Within GW (G₀W₀@PBE), CaC2-type BaO$_2$ ((001) plane strained biaxially by +2.4%) is found to have a computed minimum direct band gap of 3.771 eV.